{"compound": "Ti2W3", "space_group": "R-3m", "method": "DFT (r2SCAN)", "E_form [eV atom⁻¹]": 0.0}
{"compound": "CaLaFe2Ge4", "space_group": "#1", "method": "DFT (r2SCAN)", "E_form [eV atom⁻¹]": -0.4}
{"compound": "YInTe2", "space_group": "#166", "method": "r²SCAN+rVV10", "E_form [eV atom⁻¹]": -1.1}
{"compound": "NbPdCu4", "space_group": "F-43m", "method": "DFT (r2SCAN)", "E_form [eV atom⁻¹]": -0.1}